crystal, space group, theory, remark, result
triclinic Bi12O16F5, No. 2, r2SCAN meta-GGA, -, elastic stiffness C24 6.9 GPa; elastic stiffness C25 -2.4 GPa; elastic stiffness C26 -11.7 GPa; elastic stiffness C34 4.8 GPa; elastic stiffness C35 -4.2 GPa; elastic stiffness C36 -5.7 GPa
triclinic C6H12N6O10Zn, No. 2, r2SCAN+rVV10, -, elastic stiffness C45 -10.4 GPa; elastic stiffness C46 3.7 GPa; elastic stiffness C56 -4.6 GPa
monoclinic Zn2NiWO6, No. 14, r2SCAN+U, -, elastic stiffness C46 5.1 GPa
monoclinic BaInNbO5, No. 15, r2SCAN meta-GGA, elastically unstable, elastic stiffness C44 9.4 GPa; elastic stiffness C55 65.1 GPa; elastic stiffness C66 31.2 GPa; elastic stiffness C15 55.6 GPa; elastic stiffness C25 10.0 GPa; elastic stiffness C35 -12.0 GPa
monoclinic C7H14O6, No. 5, r2SCAN+rVV10, -, elastic stiffness C46 0.4 GPa
La2PdAl, P4/mmm, r2SCAN meta-GGA, -, elastic stiffness C11 88.7 GPa; elastic stiffness C12 38.8 GPa; elastic stiffness C13 54.0 GPa; elastic stiffness C33 74.0 GPa; elastic stiffness C44 19.5 GPa; elastic stiffness C66 34.2 GPa
CuZn3O(PO4)2, C2/m, r2SCAN meta-GGA, elastically unstable, elastic stiffness C44 2.4 GPa; elastic stiffness C55 39.9 GPa; elastic stiffness C66 -18.3 GPa; elastic stiffness C15 3.9 GPa; elastic stiffness C25 -1.9 GPa; elastic stiffness C35 -3.6 GPa
triclinic BaMgZn2F8, No. 2, r2SCAN meta-GGA, -, elastic stiffness C24 13.4 GPa; elastic stiffness C25 0.4 GPa; elastic stiffness C26 16.7 GPa; elastic stiffness C34 13.5 GPa; elastic stiffness C35 -4.5 GPa; elastic stiffness C36 8.3 GPa
hexagonal ScNi6As4, No. 187, r2SCAN meta-GGA, -, elastic stiffness C11 233 GPa; elastic stiffness C12 129 GPa; elastic stiffness C13 117 GPa; elastic stiffness C33 244 GPa; elastic stiffness C44 48.8 GPa
Ba2Mg12Sn7, P-3, r2SCAN meta-GGA, -, elastic stiffness C11 91.5 GPa; elastic stiffness C12 24.4 GPa; elastic stiffness C13 17.1 GPa; elastic stiffness C33 88.8 GPa; elastic stiffness C44 28.9 GPa; elastic stiffness C14 -1.0 GPa
tetragonal Mg4Bi, No. 87, r2SCAN meta-GGA, -, elastic stiffness C16 1.3 GPa
Rb3Y3PaSe8, R-3m, r2SCAN+rVV10, -, elastic stiffness C11 74.5 GPa; elastic stiffness C12 20.0 GPa; elastic stiffness C13 18.2 GPa; elastic stiffness C33 53.3 GPa; elastic stiffness C44 18.9 GPa; elastic stiffness C14 -7.0 GPa